DLPNO-CCSD(T)/CBS//B3LYP-D4 plus ωB97M-V/SMD solvation run on aqueous SiF₃-OSi(OH)₃ + HF₂⁻ reaction (Si–O cleavage, SiO₂ cluster model), microsolvated with 1 extra H2O, 1 mol·L⁻¹ etchant, associative (via adduct) (remark: this method missed its lab check; the change with temperature is unreliable; with so few waters the barrier may be far off) finished: log10 of the per-bond transition state theory rate in s⁻¹ at 80 °C in 1 M etchant = 6.6